Relaxed structures from a DFT study of these cases:
- N on O's site with added F near the interface of amorphous HfO2 on amorphous In2O3
- N on O's site near the interface of amorphous HfO2 on amorphous In2O3

They can include metastable forms and reference structures, such as a clean host or a free molecule. Learned potentials proposed many of the starting structures, and made any amorphous part.

A periodic cell (FHf40In52NO157), relaxed in r2SCAN:
251
Lattice="11 0 0 0 11 0 0 0 26.2338" pbc="T T T"
O 10.895 9.486 0.003
Hf 7.729 8.138 0.212
O 5.857 9.473 0.241
Hf 5.556 5.506 0.324
O 9.54 7.156 0.266
O 0.008 4.567 0.378
O 3.877 6.48 0.528
In 9.859 0.234 0.637
O 1.073 0.833 0.566
In 1.806 5.702 0.576
O 7.748 0.859 0.74
O 2.723 3.683 0.993
O 2.801 9.673 1.117
In 5.737 0.348 1.378
In 0.761 2.919 1.422
In 4.342 8.307 1.444
O 3.781 1.27 1.587
O 6.476 7.205 1.641
O 8.656 9.324 1.681
O 9.9 1.991 1.893
In 10.704 8.317 1.905
In 7.925 2.872 2.04
O 5.562 4.619 2.097
O 1.488 7.239 2.079
In 2.115 0.148 2.454
O 6.09 2.025 2.628
In 4.175 3.072 2.696
O 0.979 4.746 2.895
O 8.251 4.748 2.982
O 0.178 10.187 3.046
O 5.597 10.159 3.204
O 1.357 1.95 3.289
In 7.461 9.175 3.343
O 4.228 7.503 3.415
In 6.494 5.925 3.454
In 10.131 5.345 3.641
In 2.333 6.434 3.791
O 10.035 7.475 3.783
In 10.266 1.435 3.92
O 8.219 2.003 4.095
O 3.469 4.505 4.167
O 7.151 7.561 4.503
O 2.628 10.553 4.514
In 6.298 0.951 4.57
O 4.316 1.985 4.651
In 1.544 3.602 4.666
O 10.398 3.416 4.776
In 4.176 9.043 4.871
In 0.725 9.562 5.022
O 7.829 10.431 4.956
O 2.186 8.036 5.28
O 6.388 4.981 5.413
In 8.262 3.559 5.544
O 1.224 5.58 5.563
O 10.656 0.451 5.69
O 9.184 5.479 5.673
In 8.918 7.508 5.694
In 4.754 3.701 5.821
In 3.144 0.856 6.159
O 6.65 2.355 6.243
O 5.032 10.678 6.187
O 1.782 2.529 6.426
O 10.309 8.9 6.489
O 4.556 7.906 6.655
In 8.921 10.55 6.682
In 10.709 4.944 7.029
In 2.568 6.714 6.994
In 5.957 6.327 7.149
O 4.123 5.195 7.196
O 7.502 7.877 7.2
O 9.573 3.115 7.437
In 0.272 1.577 7.525
O 4.152 2.343 7.484
O 1.827 10.897 7.655
In 5.928 1.352 7.905
In 5.627 9.324 7.911
O 1.509 5.006 8.146
O 7.329 10.752 8.12
O 10.013 6.495 8.287
O 10.044 0.117 8.398
In 2.913 3.591 8.597
O 7.222 5.168 8.616
O 1.65 7.701 8.57
In 0.318 9.284 8.594
In 8.187 7.178 9.106
O 4.629 10.926 9.064
O 5.863 7.667 9.164
O 1.397 2.178 9.339
In 8.621 3.511 9.342
O 6.564 2.413 9.607
In 2.568 0.341 9.69
In 0.649 6.106 9.703
O 9.467 8.876 9.69
O 10.351 4.427 10.006
In 8.557 10.825 10.007
O 3.967 4.497 10.087
In 5.965 4.516 10.209
O 1.211 9.968 10.462
O 9.268 1.827 10.632
In 5.512 0.867 10.892
O 6.582 10.029 10.948
O 3.609 1.639 11.03
In 0.3 2.93 11.051
O 7.818 7.342 11.219
In 5.585 8.065 11.225
O 7.757 4.271 11.323
O 0.37 7.185 11.443
O 1.624 4.775 11.511
O 3.506 7.559 11.533
O 5.671 5.962 11.757
In 9.581 8.288 11.799
In 3.599 5.473 11.99
In 1.855 8.66 12.056
O 8.96 10.337 12.082
In 8.252 2.598 12.444
O 6.659 1.247 12.54
F 2.896 10.559 12.492
O 0.956 1.647 12.659
In 7.597 5.857 12.759
O 10.212 3.682 12.874
In 0.163 5.524 12.898
In 3.065 2.287 12.959
O 4.505 3.736 13.063
In 10.556 0.057 13.193
In 7.112 10.287 13.234
O 5.548 8.854 13.3
O 10.955 9.034 13.31
O 9.431 6.754 13.394
O 9.294 1.56 13.996
O 7.247 3.561 14.215
O 1.67 3.884 14.173
O 3.967 5.981 14.229
N 2.428 8.49 14.242
O 3.838 1.163 14.579
Hf 0.167 2.652 14.565
O 6.602 6.131 14.568
In 2.464 10.594 14.635
O 8.522 9.082 14.738
Hf 5.371 4.319 14.813
O 0.653 6.295 14.786
Hf 4.503 7.948 14.808
O 0.626 0.536 15.028
Hf 10.357 7.947 15.059
O 6.962 0.357 15.16
O 1.407 8.654 15.392
Hf 2.385 5.484 15.528
Hf 7.992 2.225 15.607
O 9.742 3.613 15.658
O 3.604 3.858 15.946
O 5.971 8.322 16.094
O 3.833 9.819 16.116
Hf 4.998 0.642 16.218
O 9.229 6.489 16.25
O 5.951 2.59 16.283
O 3.338 7.095 16.448
O 9.242 0.819 16.542
Hf 7.153 6.832 16.465
Hf 8.167 10.081 16.472
O 0.968 2.44 16.563
O 5.753 5.313 16.715
O 10.171 9.279 16.762
Hf 9.441 4.731 17.285
Hf 2.364 8.583 17.341
Hf 0.158 0.803 17.375
O 1.736 5.023 17.383
O 8.101 3.209 17.478
O 6.341 10.739 17.48
O 3.72 1.174 17.648
Hf 2.623 3.12 17.658
O 7.924 8.375 17.732
O 1.53 10.41 17.821
Hf 6.301 3.963 18.014
O 0.753 7.514 18.092
O 7.692 5.605 18.253
O 4.447 3.455 18.556
O 10.642 4.46 18.802
Hf 9.998 8.6 18.767
O 8.587 10.363 18.771
O 1.546 1.664 18.941
O 10.135 1.561 19.018
Hf 6.652 9.648 19.094
O 3.22 9.023 19.152
Hf 1.271 5.828 19.349
Hf 2.978 0.145 19.365
O 5.905 7.819 19.361
O 2.175 3.883 19.64
O 3.212 6.238 19.61
O 9.114 7.2 19.88
O 5.015 10.664 19.906
Hf 0.284 2.929 20.129
O 6.189 4.447 20.098
Hf 7.199 6.385 20.216
O 10.567 9.876 20.22
Hf 9.005 0.575 20.405
Hf 4.142 3.659 20.527
Hf 4.09 7.667 20.504
O 7.256 1.771 20.574
O 0.56 7.405 20.625
O 3.73 1.679 20.75
O 7.265 10.213 21.016
O 0.34 4.9 21.182
O 1.983 10.731 21.195
O 9.63 2.463 21.33
O 8.489 5.112 21.281
Hf 5.676 0.747 21.52
O 5.527 6.642 21.509
Hf 0.897 9.079 21.716
Hf 7.496 3.464 21.815
Hf 9.954 6.514 21.824
O 1.14 2.449 21.983
O 3.243 4.695 21.989
O 7.85 7.567 21.983
O 2.838 8.048 22.035
O 5.42 2.82 22.143
O 9.379 0.095 22.353
O 10.057 8.506 22.625
O 4.296 10.918 22.72
Hf 2.511 1.044 22.82
Hf 8.089 9.536 22.864
Hf 1.361 4.428 23.016
O 6.506 4.76 23.188
O 0.685 6.444 23.201
Hf 10.269 1.76 23.279
Hf 6.544 6.779 23.383
O 6.826 0.293 23.484
O 8.25 2.744 23.499
Hf 4.487 4.377 23.618
O 6.193 8.811 23.612
O 0.853 0.576 23.815
O 3.034 2.801 23.815
O 1.196 9.02 23.809
O 9.238 6.265 23.886
O 10.789 3.632 23.986
O 4.616 6.412 23.985
Hf 2.666 7.294 24.005
O 2.536 5.216 24.501
Hf 5.064 10.283 24.525
Hf 10.502 7.859 24.68
O 8.602 8.989 24.784
O 3.171 0.41 24.866
O 3.56 8.9 24.905
O 9.394 1.085 25.009
Hf 7.471 1.745 25.095
In 9.421 4.719 25.302
O 6.924 6.536 25.429
O 4.999 3.879 25.521
O 5.517 1.119 25.56
O 1.308 7.366 25.597
Hf 1.81 10.071 25.557
In 3.558 2.233 25.877
O 7.878 3.557 26.165

A periodic cell (FHf40In52NO157), relaxed in r2SCAN:
251
Lattice="11 0 0 0 11 0 0 0 26.2338" pbc="T T T"
O 10.903 9.491 0.007
Hf 7.741 8.145 0.212
O 5.867 9.474 0.237
Hf 5.581 5.506 0.331
O 9.548 7.152 0.255
O 0.025 4.577 0.387
O 3.9 6.481 0.525
In 9.867 0.242 0.619
O 1.088 0.831 0.564
In 1.824 5.713 0.578
O 7.758 0.869 0.729
O 2.74 3.689 0.991
O 2.818 9.673 1.114
In 5.753 0.351 1.375
In 0.781 2.925 1.425
In 4.359 8.309 1.442
O 3.798 1.272 1.583
O 6.509 7.201 1.641
O 8.678 9.334 1.672
O 9.922 1.991 1.878
In 10.725 8.329 1.912
In 7.947 2.87 2.041
O 5.578 4.622 2.103
O 1.508 7.249 2.085
In 2.137 0.148 2.451
O 6.108 2.029 2.619
In 4.19 3.073 2.698
O 1.01 4.754 2.895
O 8.266 4.735 3.011
O 0.207 10.186 3.07
O 5.636 10.152 3.191
O 1.383 1.951 3.285
In 7.5 9.167 3.344
O 4.257 7.496 3.405
In 6.509 5.928 3.459
In 10.156 5.341 3.641
In 2.357 6.434 3.795
O 10.017 7.463 3.756
In 10.292 1.41 3.903
O 8.248 1.976 4.073
O 3.488 4.508 4.172
In 6.332 0.941 4.55
O 7.157 7.566 4.514
O 2.68 10.543 4.493
O 4.344 1.991 4.637
O 10.413 3.403 4.736
In 1.558 3.604 4.672
In 4.224 9.033 4.865
O 7.877 10.417 4.955
In 0.788 9.581 5.055
O 2.229 8.029 5.289
O 6.42 4.983 5.41
In 8.306 3.554 5.515
O 1.237 5.578 5.571
O 10.687 0.447 5.686
O 9.229 5.478 5.692
In 8.942 7.505 5.68
In 4.782 3.703 5.815
In 3.188 0.858 6.13
O 5.1 10.687 6.149
O 6.682 2.365 6.201
O 1.814 2.52 6.416
O 10.351 8.877 6.485
O 4.612 7.902 6.642
In 8.969 10.535 6.683
In 2.606 6.687 6.998
In 10.737 4.949 7.072
In 6.002 6.315 7.141
O 4.168 5.189 7.201
O 7.551 7.879 7.21
O 9.605 3.098 7.41
In 0.309 1.564 7.517
O 4.19 2.332 7.471
O 1.872 10.867 7.578
In 5.976 1.329 7.835
In 5.71 9.295 7.885
O 7.39 10.749 8.124
O 1.557 4.978 8.152
O 10.065 6.496 8.343
O 10.11 0.081 8.397
In 2.946 3.548 8.616
O 7.265 5.162 8.605
O 1.693 7.656 8.577
In 0.336 9.212 8.588
O 4.685 10.879 8.976
In 8.219 7.16 9.124
O 5.9 7.63 9.156
O 1.431 2.127 9.331
In 8.654 3.489 9.321
O 6.606 2.418 9.537
In 2.623 0.284 9.595
In 0.715 6.057 9.75
O 9.493 8.864 9.713
O 10.419 4.348 9.958
In 8.644 10.819 10.022
O 3.991 4.481 10.099
In 5.99 4.524 10.187
O 1.3 9.918 10.393
O 9.278 1.815 10.621
In 5.595 0.845 10.758
O 3.7 1.618 10.866
O 6.582 9.993 10.928
In 0.343 2.878 11.075
O 7.83 7.316 11.236
In 5.58 8.029 11.208
O 7.775 4.269 11.303
O 1.632 4.795 11.505
O 0.375 7.173 11.468
O 3.5 7.547 11.525
O 5.679 5.937 11.775
In 9.587 8.276 11.818
In 3.6 5.465 12
In 1.858 8.685 12.043
O 8.923 10.322 12.114
In 8.259 2.59 12.413
O 6.614 1.281 12.487
F 2.959 10.604 12.465
O 1.14 1.79 12.735
In 3.215 2.136 12.813
O 10.205 3.68 12.848
In 7.606 5.829 12.78
In 0.195 5.516 12.95
O 4.45 3.734 13.093
In 7.004 10.318 13.173
O 5.514 8.845 13.272
O 10.977 8.969 13.331
O 9.428 6.743 13.437
In 10.103 10.768 13.782
O 9.265 1.622 14.009
O 7.226 3.565 14.198
N 2.446 8.525 14.233
O 1.546 4.092 14.257
O 3.986 6.015 14.254
Hf 0.218 2.665 14.498
O 3.852 1.155 14.573
O 6.613 6.125 14.6
In 2.437 10.628 14.595
O 8.636 9.313 14.66
Hf 5.353 4.331 14.82
Hf 4.518 7.991 14.833
O 0.661 6.367 14.852
O 0.594 0.524 15.075
Hf 10.394 7.901 15.097
O 6.923 0.377 15.152
O 1.427 8.701 15.393
Hf 7.978 2.256 15.611
Hf 2.401 5.52 15.555
O 9.744 3.604 15.659
O 3.588 3.872 15.947
O 6.124 8.428 15.985
O 3.843 9.836 16.106
Hf 4.987 0.656 16.221
O 9.178 6.493 16.25
O 5.939 2.619 16.289
O 9.22 0.796 16.516
O 0.996 2.451 16.537
Hf 7.133 6.829 16.501
O 3.387 7.153 16.476
Hf 8.101 10.079 16.496
O 5.721 5.332 16.742
O 10.136 9.249 16.76
Hf 9.438 4.723 17.272
Hf 2.359 8.619 17.343
Hf 0.154 0.843 17.371
O 1.756 5.054 17.407
O 8.093 3.216 17.487
O 6.32 10.761 17.507
O 3.707 1.187 17.656
Hf 2.616 3.14 17.66
O 7.91 8.377 17.761
O 1.503 10.435 17.828
Hf 6.291 3.974 18.027
O 0.751 7.533 18.08
O 7.685 5.604 18.268
O 4.44 3.461 18.565
O 10.645 4.475 18.79
Hf 9.995 8.617 18.775
O 8.573 10.382 18.764
O 1.53 1.691 18.941
O 10.116 1.594 19.006
Hf 6.639 9.665 19.122
O 3.209 9.055 19.155
O 5.89 7.832 19.342
Hf 2.969 0.172 19.373
Hf 1.269 5.849 19.351
O 3.206 6.262 19.618
O 2.17 3.903 19.651
O 9.109 7.216 19.883
O 5.004 10.674 19.929
Hf 0.275 2.954 20.13
O 6.174 4.464 20.109
Hf 7.194 6.402 20.22
O 10.554 9.905 20.223
Hf 9.004 0.594 20.4
Hf 4.132 3.674 20.533
Hf 4.082 7.695 20.503
O 7.248 1.787 20.573
O 0.55 7.436 20.615
O 3.72 1.696 20.758
O 7.267 10.231 21.024
O 0.331 4.923 21.18
O 1.97 10.755 21.198
O 9.624 2.482 21.327
O 8.484 5.129 21.277
Hf 5.675 0.765 21.537
O 5.525 6.678 21.503
Hf 0.891 9.101 21.719
Hf 7.489 3.482 21.813
Hf 9.95 6.533 21.823
O 1.135 2.473 21.985
O 3.24 4.716 21.993
O 7.85 7.584 21.984
O 2.829 8.074 22.032
O 5.414 2.833 22.151
O 9.377 0.117 22.352
O 10.056 8.526 22.626
O 4.29 10.931 22.724
Hf 2.507 1.063 22.824
Hf 8.096 9.555 22.87
Hf 1.358 4.447 23.018
O 6.499 4.783 23.176
O 0.692 6.466 23.195
Hf 10.267 1.784 23.276
Hf 6.536 6.801 23.381
O 6.822 0.314 23.48
O 8.245 2.764 23.496
Hf 4.483 4.395 23.622
O 6.199 8.832 23.612
O 0.848 0.597 23.813
O 3.033 2.818 23.818
O 1.196 9.039 23.811
O 9.248 6.281 23.883
O 10.785 3.656 23.989
O 4.609 6.432 23.971
Hf 2.666 7.31 24
O 2.536 5.231 24.504
Hf 5.065 10.297 24.526
Hf 10.509 7.873 24.679
O 8.612 9.007 24.787
O 3.171 0.424 24.866
O 3.565 8.912 24.9
O 9.393 1.105 25.002
Hf 7.472 1.77 25.095
In 9.433 4.753 25.321
O 6.926 6.55 25.421
O 5.014 3.889 25.517
O 5.523 1.128 25.56
O 1.316 7.379 25.597
Hf 1.819 10.079 25.563
In 3.57 2.242 25.878
O 7.884 3.581 26.171

A periodic cell (FHf40In52NO157, charge +1, net moment 1 μB), relaxed in r2SCAN:
251
Lattice="11 0 0 0 11 0 0 0 26.2338" pbc="T T T"
O 10.882 9.489 0.015
Hf 7.722 8.13 0.221
Hf 5.609 5.459 0.338
O 9.529 7.139 0.262
O 5.836 9.451 0.269
O 10.997 4.581 0.422
O 3.914 6.426 0.523
In 9.835 0.232 0.62
O 1.075 0.832 0.565
In 1.817 5.7 0.578
O 7.735 0.873 0.742
O 2.735 3.679 0.992
O 2.792 9.68 1.105
In 5.744 0.33 1.4
In 0.78 2.91 1.403
In 4.298 8.279 1.383
O 3.802 1.27 1.596
O 6.552 7.151 1.65
O 8.676 9.343 1.666
O 9.921 1.988 1.868
In 10.736 8.331 1.901
In 7.943 2.85 2.046
O 5.6 4.588 2.115
O 1.53 7.265 2.076
In 2.143 0.154 2.441
O 6.118 2.007 2.645
In 4.203 3.06 2.705
O 1.042 4.778 2.895
O 8.266 4.679 3.094
O 0.219 10.194 3.079
O 5.666 10.155 3.242
O 1.405 1.964 3.279
In 7.516 9.139 3.339
O 4.277 7.485 3.361
In 6.511 5.919 3.46
In 10.173 5.342 3.62
O 9.994 7.456 3.722
In 2.383 6.435 3.776
In 10.328 1.407 3.88
O 8.284 1.932 4.079
O 3.525 4.499 4.186
O 7.147 7.556 4.529
O 2.737 10.549 4.471
In 6.384 0.922 4.563
O 4.396 1.977 4.649
O 10.443 3.406 4.72
In 1.581 3.622 4.66
In 4.275 9.023 4.819
In 0.851 9.601 5.041
O 7.911 10.37 4.974
O 2.273 8.039 5.265
O 6.441 4.972 5.416
In 8.34 3.562 5.467
O 1.272 5.595 5.571
O 10.765 0.481 5.675
O 9.254 5.492 5.694
In 8.962 7.522 5.659
In 4.829 3.678 5.822
In 3.262 0.859 6.102
O 6.748 2.349 6.224
O 5.17 10.662 6.169
O 1.916 2.585 6.427
O 10.39 8.895 6.447
O 4.651 7.866 6.598
In 9.042 10.577 6.645
In 2.658 6.695 6.964
In 10.758 4.993 7.074
In 6.044 6.3 7.117
O 4.202 5.155 7.237
O 7.58 7.887 7.2
O 9.666 3.109 7.399
In 0.397 1.615 7.48
O 4.263 2.283 7.489
O 1.977 10.899 7.525
In 5.8 9.285 7.793
In 6.06 1.328 7.885
O 1.585 5.012 8.147
O 7.513 10.764 8.186
O 10.259 0.082 8.327
O 10.114 6.6 8.306
In 2.984 3.576 8.507
O 1.759 7.678 8.542
In 0.324 9.134 8.524
O 7.257 5.163 8.607
O 4.838 10.834 9.043
In 8.242 7.17 9.128
O 5.947 7.667 9.12
O 1.514 2.148 9.329
In 8.667 3.53 9.278
In 2.684 0.276 9.51
O 6.678 2.37 9.593
In 0.769 6.101 9.729
O 9.498 8.893 9.699
O 10.412 4.445 9.883
In 8.898 10.943 9.918
O 4.008 4.183 10.181
In 5.997 4.445 10.191
O 1.315 9.925 10.308
O 9.406 1.901 10.58
In 5.642 0.691 10.861
In 0.363 3.004 11.001
O 3.676 1.183 11.129
O 3.398 7.298 11.12
In 5.478 7.894 11.133
O 7.811 7.301 11.23
O 7.798 4.324 11.271
O 0.343 7.19 11.435
O 1.575 4.801 11.51
O 6.333 9.787 11.54
O 5.631 5.866 11.801
In 9.562 8.287 11.832
In 1.918 8.596 11.821
In 3.563 5.326 11.982
O 9.115 10.406 11.969
O 6.786 1.317 12.42
In 8.333 2.684 12.395
O 0.939 1.836 12.683
In 7.573 5.833 12.821
F 2.087 10.643 12.776
In 3.079 1.977 12.922
O 10.158 3.751 12.854
In 0.137 5.569 12.965
O 4.319 3.599 13.143
In 10.715 0.072 13.152
O 4.6 8.675 13.23
O 0.078 9.015 13.298
In 7.374 10.483 13.264
O 9.388 6.796 13.437
N 3.29 8.537 13.603
O 9.251 1.552 13.96
O 7.18 3.7 14.178
O 1.438 4.072 14.279
O 3.87 5.928 14.275
O 3.743 0.922 14.58
Hf 0.091 2.68 14.582
O 6.419 6.31 14.562
O 8.651 9.334 14.631
O 0.722 6.531 14.744
Hf 5.245 4.314 14.813
In 2.317 10.385 14.875
O 6.867 0.408 15.135
O 0.556 0.584 15.056
Hf 4.604 7.766 15.116
Hf 10.414 8.105 15.09
Hf 7.92 2.272 15.573
O 9.637 3.64 15.64
Hf 2.273 5.47 15.566
O 1.218 8.855 15.701
O 6.309 8.534 15.876
O 3.51 3.838 15.97
Hf 4.927 0.625 16.229
O 5.865 2.628 16.225
O 9.21 6.502 16.243
O 3.878 9.679 16.155
Hf 7.233 6.857 16.493
O 3.266 7.094 16.508
Hf 8.046 10.09 16.48
O 9.104 0.868 16.551
O 0.843 2.458 16.604
O 5.701 5.407 16.695
O 10.009 9.371 16.848
Hf 9.395 4.716 17.308
Hf 0.04 0.787 17.381
O 1.609 5.021 17.407
Hf 2.201 8.545 17.444
O 8.003 3.241 17.458
O 6.261 10.758 17.497
O 3.62 1.165 17.62
Hf 2.525 3.11 17.684
O 7.85 8.37 17.798
O 1.454 10.425 17.896
Hf 6.211 4.014 17.994
O 0.606 7.492 18.141
O 7.656 5.623 18.245
O 4.378 3.449 18.551
O 10.552 4.443 18.848
Hf 9.887 8.635 18.811
O 8.48 10.395 18.802
O 10.062 1.562 19.034
O 1.475 1.68 18.963
Hf 6.562 9.686 19.142
O 3.13 9.059 19.223
Hf 2.897 0.162 19.396
Hf 1.175 5.821 19.402
O 5.82 7.847 19.356
O 3.112 6.285 19.567
O 2.113 3.897 19.66
O 9.056 7.201 19.908
O 4.951 10.72 19.912
O 6.122 4.475 20.067
Hf 0.222 2.922 20.156
Hf 7.139 6.407 20.226
O 10.481 9.891 20.256
Hf 8.935 0.593 20.433
Hf 4.086 3.667 20.532
Hf 4.013 7.669 20.512
O 7.199 1.79 20.596
O 0.508 7.406 20.672
O 3.657 1.701 20.784
O 7.189 10.231 21.055
O 0.278 4.902 21.211
O 1.91 10.756 21.219
O 9.572 2.474 21.35
O 8.422 5.128 21.283
Hf 5.619 0.772 21.544
O 5.477 6.659 21.5
Hf 0.841 9.092 21.736
Hf 7.447 3.481 21.834
Hf 9.895 6.522 21.853
O 1.081 2.46 22.011
O 3.193 4.718 21.985
O 7.798 7.585 21.995
O 2.783 8.063 22.048
O 5.369 2.846 22.144
O 9.327 0.113 22.38
O 10.012 8.515 22.645
O 4.252 10.915 22.73
Hf 2.468 1.058 22.836
Hf 8.051 9.55 22.893
Hf 1.317 4.435 23.041
O 6.455 4.781 23.188
O 0.646 6.449 23.23
Hf 10.23 1.777 23.295
Hf 6.486 6.799 23.384
O 6.78 0.32 23.507
O 8.206 2.772 23.515
Hf 4.439 4.397 23.622
O 6.165 8.83 23.638
O 0.813 0.588 23.841
O 2.994 2.817 23.821
O 1.159 9.031 23.821
O 9.206 6.27 23.896
O 10.753 3.645 24.023
O 4.561 6.436 23.955
Hf 2.628 7.306 24.01
O 2.507 5.222 24.517
Hf 5.034 10.297 24.536
Hf 10.48 7.86 24.69
O 8.589 9.007 24.803
O 3.148 0.426 24.867
O 3.533 8.905 24.919
O 9.354 1.113 25.02
Hf 7.432 1.772 25.108
In 9.409 4.753 25.344
O 6.893 6.553 25.415
O 5.003 3.868 25.505
O 5.496 1.111 25.589
O 1.291 7.371 25.614
Hf 1.785 10.088 25.555
In 3.56 2.235 25.881
O 7.837 3.606 26.197

A periodic cell (FHf40In52NO157, charge +1, net moment 1 μB), relaxed in r2SCAN:
251
Lattice="11 0 0 0 11 0 0 0 26.2338" pbc="T T T"
O 10.882 9.492 0.006
Hf 7.719 8.143 0.222
Hf 5.577 5.488 0.343
O 9.529 7.155 0.272
O 5.844 9.472 0.252
O 0.008 4.578 0.39
O 3.895 6.466 0.528
O 1.059 0.836 0.57
In 1.812 5.709 0.58
In 9.841 0.237 0.65
O 7.733 0.876 0.753
O 2.723 3.691 0.994
O 2.799 9.677 1.115
In 5.728 0.345 1.397
In 0.76 2.922 1.416
In 4.33 8.3 1.441
O 3.777 1.277 1.592
O 6.495 7.194 1.654
O 8.653 9.337 1.676
O 9.895 2.005 1.896
In 10.705 8.319 1.904
In 7.914 2.87 2.057
O 5.574 4.603 2.113
O 1.5 7.253 2.079
In 2.114 0.153 2.448
O 6.09 2.011 2.657
In 4.178 3.066 2.705
O 0.987 4.758 2.895
O 8.24 4.735 3.018
O 0.175 10.192 3.038
O 5.594 10.138 3.204
O 1.361 1.958 3.286
In 7.46 9.154 3.335
O 4.238 7.48 3.408
In 6.478 5.927 3.473
In 10.129 5.347 3.631
In 2.339 6.433 3.79
O 10.027 7.476 3.777
In 10.275 1.451 3.916
O 8.228 1.995 4.113
O 3.487 4.497 4.176
O 7.144 7.561 4.522
O 2.639 10.544 4.488
In 6.308 0.93 4.588
O 4.323 1.973 4.656
In 1.56 3.607 4.657
O 10.415 3.43 4.787
In 4.19 9.028 4.857
O 7.846 10.416 4.936
In 0.739 9.565 5.002
O 2.196 8.042 5.284
O 6.383 4.974 5.428
In 8.251 3.564 5.532
O 1.246 5.589 5.558
O 10.684 0.463 5.678
O 9.177 5.481 5.665
In 8.921 7.51 5.698
In 4.769 3.672 5.832
In 3.165 0.848 6.122
O 5.044 10.639 6.159
O 6.647 2.347 6.261
O 1.815 2.55 6.428
O 10.323 8.906 6.474
O 4.567 7.865 6.638
In 8.948 10.577 6.647
In 10.721 4.92 6.983
In 2.579 6.725 6.995
O 4.12 5.153 7.223
In 5.96 6.296 7.164
O 7.507 7.868 7.219
O 9.587 3.094 7.416
In 0.294 1.59 7.508
O 4.162 2.284 7.513
O 1.849 10.892 7.591
In 5.697 9.297 7.853
In 5.962 1.35 7.961
O 1.51 5.023 8.127
O 7.369 10.751 8.074
O 10.034 6.495 8.226
O 10.087 0.101 8.376
In 2.936 3.625 8.537
In 0.322 9.268 8.534
O 7.219 5.15 8.624
O 1.688 7.71 8.614
In 8.226 7.137 9.096
O 5.824 7.618 9.125
O 4.694 10.862 9.066
O 1.449 2.196 9.325
In 8.62 3.474 9.309
In 2.637 0.377 9.547
O 6.622 2.382 9.643
In 0.615 6.089 9.67
O 9.519 8.83 9.696
O 10.341 4.419 9.961
In 8.626 10.802 9.976
O 3.971 4.378 10.142
In 5.975 4.445 10.226
O 1.247 10.056 10.376
O 9.339 1.815 10.599
O 6.788 9.919 10.844
In 5.523 0.594 10.999
In 0.326 2.964 11.028
O 3.613 1.345 11.154
O 7.831 7.261 11.218
In 5.684 7.983 11.154
O 7.775 4.268 11.308
O 0.371 7.175 11.408
O 1.606 4.792 11.514
O 3.538 7.563 11.692
O 5.662 5.92 11.793
In 9.575 8.252 11.818
In 1.849 8.667 11.772
In 3.58 5.428 12.001
O 9.125 10.346 12.067
In 8.306 2.589 12.375
O 6.743 1.226 12.527
O 4.657 9.953 12.584
O 0.968 1.754 12.687
In 7.613 5.777 12.831
O 10.191 3.716 12.855
In 0.167 5.544 12.935
In 3.076 2.154 12.973
F 2.163 10.394 13.027
In 10.747 0.037 13.14
O 4.413 3.699 13.117
O 0.074 8.956 13.281
N 5.493 9.189 13.29
In 7.369 10.365 13.305
O 9.42 6.762 13.424
O 9.273 1.577 13.973
O 7.242 3.79 14.173
O 3.923 6.036 14.233
O 1.55 4.02 14.257
Hf 0.118 2.686 14.575
O 6.476 6.421 14.553
O 3.665 1.177 14.696
O 0.763 6.489 14.717
Hf 5.311 4.394 14.802
O 8.697 9.242 14.796
Hf 4.764 7.907 14.972
O 0.453 0.593 15.073
Hf 10.478 8.085 15.093
In 2.282 10.638 15.135
O 6.978 0.438 15.195
Hf 2.36 5.505 15.53
Hf 7.985 2.317 15.551
O 9.711 3.682 15.637
O 1.308 8.838 15.608
O 4.044 9.752 15.782
O 3.598 3.907 15.957
O 6.241 8.473 16.081
Hf 5.039 0.7 16.161
O 5.936 2.672 16.188
O 9.303 6.529 16.261
O 3.361 7.205 16.391
Hf 7.302 6.876 16.516
O 9.161 0.959 16.591
O 0.924 2.435 16.59
Hf 8.16 10.183 16.552
O 5.801 5.407 16.681
O 10.183 9.562 16.959
Hf 9.455 4.74 17.309
Hf 0.085 0.763 17.4
O 1.705 5.06 17.384
Hf 2.2 8.482 17.401
O 8.064 3.269 17.452
O 6.282 10.755 17.506
O 3.76 1.183 17.622
Hf 2.592 3.12 17.65
O 1.706 10.491 17.631
O 7.992 8.402 17.787
Hf 6.279 4.033 17.995
O 0.62 7.48 18.101
O 7.718 5.646 18.261
O 4.433 3.491 18.531
O 10.628 4.438 18.825
Hf 9.938 8.643 18.837
O 8.502 10.432 18.823
O 1.53 1.64 18.945
O 10.115 1.565 19.048
Hf 6.604 9.677 19.133
O 3.134 9.056 19.152
Hf 2.984 0.159 19.345
O 5.881 7.828 19.318
Hf 1.228 5.813 19.398
O 3.15 6.316 19.55
O 2.164 3.883 19.628
O 9.068 7.229 19.941
O 4.978 10.632 19.955
Hf 0.278 2.911 20.146
O 6.169 4.48 20.078
O 10.565 9.931 20.223
Hf 7.169 6.412 20.253
Hf 8.961 0.621 20.445
Hf 4.142 3.656 20.518
Hf 4.055 7.71 20.484
O 7.225 1.798 20.597
O 0.527 7.429 20.626
O 3.744 1.688 20.726
O 7.228 10.231 21.056
O 0.33 4.906 21.186
O 1.977 10.751 21.196
O 8.471 5.126 21.288
O 9.613 2.485 21.353
O 5.491 6.698 21.495
Hf 5.658 0.759 21.557
Hf 0.89 9.101 21.727
Hf 7.478 3.489 21.84
Hf 9.93 6.529 21.85
O 1.132 2.458 21.99
O 3.23 4.703 21.963
O 7.818 7.576 22.02
O 2.813 8.071 22.022
O 5.399 2.844 22.154
O 9.353 0.114 22.378
O 10.038 8.525 22.629
O 4.273 10.938 22.74
Hf 2.486 1.051 22.833
Hf 8.071 9.554 22.892
Hf 1.351 4.435 23.024
O 6.476 4.8 23.168
O 0.69 6.461 23.189
Hf 10.248 1.777 23.305
Hf 6.486 6.816 23.399
O 6.802 0.326 23.502
O 8.228 2.776 23.522
Hf 4.461 4.393 23.613
O 6.173 8.845 23.631
O 0.83 0.588 23.825
O 3.016 2.816 23.812
O 1.181 9.037 23.812
O 9.255 6.276 23.904
O 10.779 3.65 23.996
O 4.571 6.437 23.955
Hf 2.639 7.309 23.999
O 2.526 5.224 24.499
Hf 5.04 10.302 24.549
Hf 10.49 7.875 24.69
O 8.592 9.003 24.8
O 3.149 0.429 24.878
O 3.541 8.913 24.905
O 9.373 1.11 25.029
Hf 7.448 1.771 25.117
In 9.415 4.74 25.329
O 6.901 6.55 25.424
O 5.001 3.888 25.507
O 5.5 1.13 25.584
O 1.296 7.371 25.6
Hf 1.796 10.081 25.569
In 3.555 2.248 25.881
O 7.851 3.592 26.187
